{"formula": "trigonal Sc₂SeI₂", "sg": "P3̄m1, No. 164", "xc": "r2SCAN", "magnetic moment per atom [Bohr magnetons per atom]": 0.00}